Calculated properties

| crystal | space group | method | V/N [Å³/atom] |
|---|---|---|---|
| AuGaS2 | I-42d | DFT-LDA | 20.5 |